First-principles data

1. ZnO (P63mc) with Mn on 2.78% of the Zn sites (1.2×10²¹ cm⁻³), periodic array of neutral dopants, at the undoped r2SCAN lattice, no spin-orbit coupling: TASK on r²SCAN geometries (remark: not checked against measurements; the valence band edge is ill-defined) shift of the lowest majority-spin VBM-derived level upon doping -0.092 eV, spectral weight of the lowest component of the split valence band maximum in the majority-spin channel 74 %, doping-induced energy shift of the second-lowest VBM sublevel, majority spin 0.689 eV, spectral weight of the next-to-lowest majority-spin level formed by the splitting of the top of the valence band 21 %
2. MgZnO2 (Pmc21) with W on 12.5% of the Mg sites (2.6×10²¹ cm⁻³), ordered alloy, periodic array of neutral dopants, at the undoped r2SCAN lattice, no spin-orbit coupling: HSE06 on r²SCAN geometries (remark: not checked against measurements; the host is distorted throughout the cell) shift due to doping of the lowest-energy minority-spin level arising from the splitting of the valence band maximum (VBM) -0.518 eV, lowest E$_{v}$ sublevel spectral weight (minority spin) 10 %, doping-induced energy shift of the second-lowest VBM sublevel, minority spin -0.353 eV, spectral weight of the second-lowest minority-spin level derived from the valence-band edge 16 %, doping-induced energy shift of the third-lowest VBM-derived level, minority spin 0.072 eV, minority-spin spectral-weight fraction of the third-lowest VBM-derived level 43 %